Calculated properties

We ran B3LYP-D4/C-PCM with no outer waters on aqueous [La(C2H6O7P2)(H2O)6]⁺ (square antiprismatic, singlet, ligand bound by 2 phosphoryl O, protonated at alcohol O and phosphoryl O ×2; ligand, in any protonation state: 1-hydroxyethane-1,1-diphosphonate) and found that its harmonic wavenumber of the highest-frequency mode is 3839 1/cm.

We ran B3LYP-D4/C-PCM with no outer waters on [Hg(C2H7NO)(H2O)3]2+ in water (roughly trigonal bipyramidal, singlet, ligand bound by 1 alcohol OH and 1 amine N, protonated at coordinated alcohol O; ligand, in any protonation state: ethanolamine) and found that its harmonic wavenumber of the highest-frequency mode is 3814 1/cm.

When [Pb(C3H4N2)(H2O)3]2+ in water (distorted seesaw, singlet, ligand bound by 1 ring N, protonated at ring N; ligand, in any protonation state: imidazole) is calculated with B3LYP-D4/C-PCM with no outer waters, the harmonic wavenumber of the highest-frequency mode is 3827 1/cm.

We ran B3LYP-D4/C-PCM with no outer waters on [Cr(HO2)2(H2O)4]⁺ in aqueous solution (octahedral, quartet, ligand bound by 2 O, protonated at O ×2; ligand, in any protonation state: peroxide) and found that its harmonic wavenumber of the highest-frequency mode is 3800 1/cm.